First-principles data

CuFeSe2 [P-42m], neutral Fe vacancy, 32-atom cell, from the pure elements / DFT-PBEsol / ΔEf: 1.32 eV
Sn5SiGe6 [P31m], neutral Sn vacancy (site 1 of 2), 36-atom cell, from the pure elements / revTPSS (remark: doubtful: it includes the strain energy of another functional's geometry) / ΔEf: 2.04 eV
lautite (CuAsS) [Pnma] / DFT (LDA) / density of electronic states g(E) within roughly 0.4 eV on either side of the Fermi level: 0.105 states/eV per atom
monoclinic Ge5STe4 [#8], (010)-oriented surface, 8.2 Å thick / PET-OMat-S (machine-learned potential) / surface energy per unit area: 0.21 J/m^2
ilmenite NaSbO3, (11-20)-oriented surface, 5.3 Å thick / DFT (LDA) / computed smallest direct gap: 2.262 eV [lab value: bulk NaSbO3 (ilmenite, R-3): band gap = 3.6 eV]
TiSnS4 [C2/m], sheet, 2 layers / PBE+D3(BJ) / energy of cleavage: 0.41 J/m^2
W3Te2Se4, sheet / DFT-PBEsol / electron affinity χ: 3.48 eV
6R-CaSi2, neutral point defect V_Si (site 1 of 2), supercell of 24 atoms / DFT (r2SCAN) / average outward displacement of the defect's nearest neighbors: -0.353 Å / maximum atomic displacement in the host lattice: 0.399 Å
scheelite-type BaWO4 / PET-OMat-S (machine-learned potential) / shear modulus (VRH average): 22.71 GPa / E_VRH: 59.76 GPa / c11: 86.78 GPa / c12: 48.72 GPa / c13: 36.73 GPa / c33: 73.35 GPa
monoclinic Ti2NbAl9 intermetallic [#12], neutral point defect V_Al (site 5 of 5), 36-atom supercell, referenced to the pure elements / vdW-DF-cx (remark: doubtful: it includes the strain energy of another functional's geometry) / ΔEf: 2.74 eV
orthorhombic In3P2Sb [#44], (010)-oriented surface, 12.9 Å thick / DFT-PBE / valence band maximum below the vacuum level: 4.64 eV
WC-type MoN [P-6m2], (11-20) surface, 7.2 Å film / DFT-PBE / surface energy per unit area: 1.91 J/m^2